{"compound": "Co4MnSc", "space_group": "F-43m, No. 216", "system": "on the lattice of YMnCo4", "method": "DFT (r2SCAN)", "density of states within about 0.2 eV of the Fermi level [states/eV per atom]": 1.003, "spin polarisation near the Fermi level [%]": -67.81, "largest spin moment on one atom [μB]": 3.974}